Computed values

- monoclinic hafnium(IV) oxide, Ag(Hf) center, charge 0, spin 1/2, about C1 symmetry, nucleus: Hf with 7 O at 2.04 to 2.25 Å, 3.48 Å from the atom with the most spin: HSE06 (remark: the isotropic part lacks core polarization) ¹⁷⁷Hf principal hyperfine coupling constant (smallest in magnitude) -4.81 MHz, ¹⁷⁷Hf A-tensor eigenvalue of intermediate magnitude -5.70 MHz, ¹⁷⁷Hf principal hyperfine coupling constant (largest in magnitude) -5.97 MHz